DFT results

K2NaGaH6 (Fm-3m) by HSE06 => volume 13 Å³ per atom
O₉SnSr₃Ti₂ (P3̄m1), neutral V_Sr defect (site 1 of 2), 30-atom simulation cell by r²SCAN (remark: doubtful) => net spin moment of the cell 2 μB
Ge₃SSe₂SnTe (Pm) by PBEsol => mean distance from Te to its 6 nearest neighbours 2.930 Å, mean distance from Se to its 6 nearest neighbours 2.869 Å
NbCo4Ni (F-43m), neutral Ni vacancy, 24-atom cell by HSE06 => density of states within about 0.4 eV of the Fermi level 0.408 states/eV per atom, spin polarisation near the Fermi level -24.94 %, net spin moment of the cell 24.81 μB, largest spin moment on one atom 2.010 μB
AgBC₄N₄ (P4̄3m), Sb_B defect, 1 out of 4 by r²SCAN => mean distance from the doped site to its 4 nearest neighbours 2.222 Å, change in volume per atom 0.784 %
Co₃Fe₂Pt₅ (P4/mmm) by PBEsol => computed band gap 0.0 eV
(110)-oriented AsCuGa₂Se₂ surface (Cmc2₁), 11.9 Å thin film by HSE06 => surface energy 0.3 J/m²
Pt2CuIn (I4/mmm), (100) surface, 4.0 Å film by HSE06 (remark: doubtful: the k-mesh, or the interpolation on it, may be too coarse) => work function 4.8 eV
Zr6MnInBi (P-6) by PET-OMat-S (machine-learned potential) => transverse speed of sound in a polycrystal 2.313 km/s, elastic Debye temperature 274.4 K
Sn2Pt2S3Se5 (P3m1), neutral Sn vacancy (site 2 of 2), 48-atom cell, from the pure elements by MS-PBEl (remark: doubtful: it includes the strain energy of another functional's geometry) => formation energy 3.8 eV
MoO2Cl2 (Cc), sheet, 1 layer by LDA => ionization potential 7.9 eV
Pb4SnSSe4 (I4/m), (100) surface, 9.5 Å film by PBEsol => electron affinity 3.8 eV
(101)-oriented AgMgZr surface (P4/nmm), 12.6 Å thin film by HSE12 => work function 3.3 eV
(101)-oriented Ge₃Ti₄V surface (I4/mcm), 6.6 Å thin film by r²SCAN => density of states within about 0.2 eV of the Fermi level 0.986 states/eV per atom
Mn3Fe4Co2Ni (Pmmm), (110) surface, 8.0 Å film by PBEsol (remark: doubtful) => mean distance to the nearest neighbour 2.391 Å, distance between the film's outermost nuclei 6.097 Å, shortest distance between two atoms 2.361 Å
(100)-oriented GePdPt surface (I4̄m2), 4.0 Å thin film by HSE06 => work function 5.0 eV
Pb₃SSe₂SnTe (C2/m) by SevenNet-0 (machine-learned potential) => elastic Debye temperature 166.5 K
Al₂InN₄Sc (P3m1), neutral V_Al defect (site 3 of 4), 48-atom cell, chemical potentials of the pure elements by MACE-MPA-0 (machine-learned potential) => formation energy 7.6 eV
nordenskiöldine (B₂CaO₆Sn), neutral Hᵢ defect, 40-atom cell, chemical potentials of the pure elements by MACE-MPA-0+D3(BJ) (machine-learned potential) => formation energy 0.6 eV
(100)-oriented As₂Ga₂InSb surface (I4̄m2), 8.4 Å thin film by LDA (remark: doubtful: it includes the strain energy of another functional's geometry) => surface energy 0.7 J/m²
AuMgNNi₂ (P4/mmm), Cd_Mg defect, 1 out of 6 by r²SCAN => lattice constant a 3.813 Å, lattice constant c 4.194 Å, mean distance from the doped site to its 2 nearest neighbours 2.210 Å, change in volume per atom 1.521 %
B₄MoV₃ (Pm) by r²SCAN => density 6.489 g/cm³, mean distance to the nearest neighbour 2.026 Å, lattice constant a 4.354 Å, lattice constant b 3.005 Å, lattice constant c 5.712 Å, β of the conventional cell 90.33 °
SSeTl₄ (P1̄) by r²SCAN => density of states within about 0.4 eV of the Fermi level 0.060 states/eV per atom, shear modulus (Hill average) 7.46 GPa, Young's modulus (Hill average) 19.38 GPa, Poisson's ratio (Hill average) 0.299, longitudinal speed of sound in a polycrystal 1.815 km/s, transverse speed of sound in a polycrystal 0.973 km/s
Nb₅Ta₆ (C2/m) by PBEsol => lowest optical phonon at the zone centre (negative if imaginary) 85.69 cm⁻¹